{"compound": "CaNi2O4", "space_group": "Cmcm", "method": "r2SCAN", "remark": "doubtful: it includes the strain energy of another functional's geometry", "energy relative to the I41/a structure [meV/atom]": -35.95}
{"compound": "ZnNi2O4", "space_group": "Cmcm, #63", "method": "r2SCAN", "remark": "not the ground state; doubtful: it includes the strain energy of another functional's geometry", "energy relative to the I41/a structure [meV/atom]": 177.4}
{"compound": "ordered Hf0.5Zr0.5O2", "space_group": "P21/c, #14", "method": "LDA", "remark": "doubtful: it includes the strain energy of another functional's geometry", "energy relative to the I41/a structure [meV/atom]": 55.64}